MgSn18S41 [P1]; HSE06 hybrid DFT; calculated bandgap energy 1.7 eV
Cs2PbO3 [Cmcm]; r²SCAN+rVV10; calculated bandgap energy 2.1 eV
Na2SnIrO6 [P21/c]; HSE06 hybrid DFT; calculated bandgap energy 1.5 eV
AgCdTeI [P3m1]; QSGW; calculated bandgap energy 2.6 eV
NH4CdCl3-type SrHfSe3; DD-RSH-CAM with spin-orbit coupling; calculated bandgap energy 1.1 eV
MgGe2O5 [P-1], spin-unpolarized; r²SCAN+U; calculated bandgap energy 3.5 eV
InVO4 [I41/a]; DD-RSH-CAM with spin-orbit coupling; calculated bandgap energy 4.2 eV
Ir5Bi [C2/m]; r2SCAN meta-GGA; calculated bandgap energy 0.0 eV
Sc3O4 [I4/mmm]; r2SCAN meta-GGA; calculated bandgap energy 0.0 eV
CaSc2Ni [P4/nmm]; r2SCAN meta-GGA; calculated bandgap energy 0.0 eV
InAlSe2S [Cc]; r²SCAN+rVV10; calculated bandgap energy 2.2 eV
La2CuTiO6 [C2/c]; HSE06 hybrid DFT; calculated bandgap energy 3.0 eV
Sr2Zn2SiN4 [P21/c]; r2SCAN meta-GGA; calculated bandgap energy 1.1 eV
K3CrMn2P3 [Cmme]; HSE06 hybrid DFT; calculated bandgap energy 1.1 eV
SrLaCuMnO6 [R3]; r²SCAN+U; calculated bandgap energy 0.8 eV
SrCuS2O6 [P21]; HSE06 hybrid DFT; calculated bandgap energy 1.3 eV
Sc2Ti2O7 [C2/m]; DD-r²SCANH; calculated bandgap energy 6.4 eV
SrPbHf2O6 [Pmn21]; HSE06 hybrid DFT; calculated bandgap energy 4.6 eV
HfTcO4 [P2/c]; HSE06 hybrid DFT; calculated bandgap energy 3.3 eV
LaSc2N3 [P3]; r2SCAN meta-GGA; calculated bandgap energy 0.8 eV
TbHfTaN4 [Pnma]; r2SCAN meta-GGA (remark: 4f levels left out); calculated bandgap energy 1.6 eV
VBi [Cmcm]; r²SCAN+rVV10; calculated bandgap energy 0.0 eV
K2SnTe3 [Cmce]; DD-r²SCANH with spin-orbit coupling; calculated bandgap energy 1.9 eV
Y3Al5O12 [Pm]; HSE06 hybrid DFT; calculated bandgap energy 6.8 eV [expt.: Y3Al5O12 (Ia-3d): band gap 6.5 eV]